DFT results

According to DFT-r2SCAN, a disordered solid solution of Cu2Hg0.75Co0.25GeS4 (I-42m) has an enthalpy of formation of -0.40 eV per atom. At the r²SCAN+rVV10 level, SiSe2 (P21/c) shows an enthalpy of formation of -0.50 eV per atom. Experimentally, SiSe2 (phase not stated) has a formation enthalpy of -177.6 kJ/mol (single crystal, 298.15 K, fluorine combustion calorimetry). At the DFT-r2SCAN level, a disordered solid solution of Al1.5Rh0.5O3 (R-3c) shows an enthalpy of formation of -2.66 eV per atom. According to r²SCAN+U+rVV10, NaMn3Br8 (C2/m) has an enthalpy of formation of -1.20 eV per atom. At the DFT-r2SCAN level, Mo5As4 (I4/m) shows an enthalpy of formation of -0.32 eV per atom. At the DFT-r2SCAN level, strontium metagermanate (P-1) shows an enthalpy of formation of -2.52 eV per atom. At the r²SCAN+rVV10 level, La4Se3 (R-3m) shows an enthalpy of formation of -1.88 eV per atom. According to r²SCAN+rVV10, LaH2I (R-3m) has an enthalpy of formation of -1.12 eV per atom. At the DFT-r2SCAN level, a random alloy of Ga1.75Y0.25Se3 (Cc) (remark: The cell didn't keep the structure that is given, since its atoms moved up to 1.1 Å from their sites, so its values are those of a distorted form) shows an enthalpy of formation of -0.82 eV per atom. According to r²SCAN+rVV10, InScTe2 (R3m) has an enthalpy of formation of -0.98 eV per atom. According to r²SCAN+rVV10, CoCa2 (C2/m) has an enthalpy of formation of 0.13 eV per atom. According to DFT-r2SCAN, Ir3Se8 (R-3) has an enthalpy of formation of -0.35 eV per atom. At the r²SCAN+rVV10 level, a random alloy of ZnTe0.889Se0.111 (F-43m) shows an enthalpy of formation of -0.56 eV per atom. According to r²SCAN+U, a disordered solid solution of Cr0.5Ru0.5O2 (P4_2/mnm) has an enthalpy of formation of -1.69 eV per atom. According to DFT-r2SCAN, TiHf2N2 (C2/m) has an enthalpy of formation of -1.61 eV per atom. According to DFT-r2SCAN, a disordered solid solution of Ni0.746Cu0.254 (Fm-3m) has an enthalpy of formation of 0.04 eV per atom.